1. Ba2TbNbO6 (space group I4/m), (100) surface, 5.9 Å film: DFT-r2SCAN largest spin moment on one atom 5.802 μB
2. rhombohedral Sc<sub>2</sub>BiSe (space group R-3m), substitutional indium on the scandium site, sublattice concentration 1/14: DFT-HSE06 substitution energy 2.26 eV
3. TaSn, thin film exposing the (001) face, thickness ≈ 11 Å, Ge substituted for the outermost Sn: TM density of states within about 0.2 eV of the Fermi level 0.502 states/eV per atom
4. trigonal PdNiAuIn<sub>2</sub> (11-20) (space group P3m1), film thickness 6.6 Å: DFT-HSE06 computed band gap 0.00 eV
5. C49 TiSi<sub>2</sub> (110), film thickness 17.0 Å: OFR2 (remark: doubtful: it includes the strain energy of another functional's geometry) surface energy 1.94 J/m²
6. monoclinic HfZr<sub>7</sub>N<sub>8</sub> (space group C2/m), substitutional carbon on the nitrogen site (site 4 of 4), sublattice concentration 1/24: DFT-r2SCAN lattice constant a 5.612 Å, lattice constant b 3.240 Å, lattice constant c 21.27 Å, mean distance from the doped site to its 6 nearest neighbours 2.268 Å, change in volume per atom 0.338 %
7. tetragonal Ir<sub>2</sub>Co<sub>3</sub> (space group I4/mmm): DFT-PBEsol density of states within about 0.2 eV of the Fermi level 1.134 states/eV per atom, spin polarisation near the Fermi level -33.89 %, shear modulus (Hill average) 161.8 GPa, Young's modulus (Hill average) 406.8 GPa, elastic constant C11 536.6 GPa, elastic constant C12 121.6 GPa
8. cubic Cu<sub>3</sub>AsS<sub>4</sub> (space group P-43m), substitutional phosphorus on the copper site, sublattice concentration 1/12: HSE03 density of states within about 0.4 eV of the Fermi level 0.240 states/eV per atom
9. cubic NbNi<sub>3</sub>Se<sub>4</sub> (space group P-43m): vdW-DF2 (remark: doubtful: the moment doesn't fit the electron count, so bands are partly filled on this k-mesh) largest spin moment on one atom 0.404 μB
10. orthorhombic SiP<sub>2</sub> (space group Pnma), 2D sheet, number of layers: 3: r²SCAN+D3(BJ) (remark: doubtful) electron effective mass 0.25 electron masses
11. Li2CoSnS4 (space group Pc): EV93 largest spin moment on one atom 2.387 μB
12. TlTaF6 (space group Fm-3m): DFT-PBEsol elastic constant C44 1.10 GPa, Poisson's ratio (Hill average) 0.371
13. Y2Sb (space group P4/nmm), (100) surface, 6.6 Å film: DFT-PBEsol surface energy 1.11 J/m²
14. tetragonal Ta<sub>3</sub>S<sub>2</sub> (space group I4/mmm), substitutional hafnium on the tantalum site (10-fold site), sublattice concentration 1/15: r²SCAN+rVV10 density of states within about 0.4 eV of the Fermi level 0.498 states/eV per atom
15. trigonal BaRuSbO<sub>6</sub> (space group P312), neutral interstitial hydrogen, supercell size: 27 atoms: MS-B86bl net spin moment of the cell 8 μB, largest spin moment on one atom 1.916 μB
16. monoclinic GdH<sub>2</sub>O<sub>2</sub>Cl (space group P2<sub>1</sub>/m), substitutional zirconium on the gadolinium site, sublattice concentration 1/4: DFT-r2SCAN computed widest gap near the Fermi level 3.836 eV, computed gap between filled and empty levels 0.362 eV
17. In3GaTeSe3 (space group Pm): PET-OMat-S+D3(BJ) (machine-learned potential) bulk modulus 27 GPa
18. triclinic Cd<sub>3</sub>Zn<sub>3</sub>SeTe<sub>5</sub> (space group P1), substitutional silver on the cadmium site (site 2 of 3), sublattice concentration 1/6: DFT-HSE06 computed widest gap near the Fermi level 1.008 eV, computed gap between filled and empty levels 0.000 eV
19. tetragonal Mg<sub>12</sub>PdIn<sub>3</sub> (space group P4/mmm): rMS-RPBEl density of states within about 0.4 eV of the Fermi level 0.404 states/eV per atom
20. VSiTe (space group P4/nmm), sheet, 2 layers: PBEsol+DMFT largest lasting moment of a d shell in the paramagnet 0.344 μB, largest instantaneous moment of a d shell 1.900 μB, mass enhancement of the quasiparticles 1.321
21. tetragonal MoPd<sub>6</sub>Zn (space group P4/mmm), neutral molybdenum on the zinc site, 32-atom cell, chemical potentials of the pure elements: r²SCAN+SOC formation energy 2.44 eV
22. rhombohedral InGa<sub>3</sub>N<sub>2</sub>Sb<sub>2</sub> (space group R3m): DFT-PBEsol lowest optical phonon at the zone centre (negative if imaginary) 31.63 cm⁻¹
23. tetragonal Rh<sub>12</sub>CoNi<sub>3</sub> (space group P4/mmm): SevenNet-l3i5 (machine-learned potential) elastic constant C44 138.0 GPa, Poisson's ratio (Hill average) 0.340
24. tetragonal LaRu<sub>2</sub>Si<sub>2</sub>N (space group I4/mmm), substitutional germanium on the silicon site, doped with 5.56% germanium: HISS density of states within about 0.4 eV of the Fermi level 0.155 states/eV per atom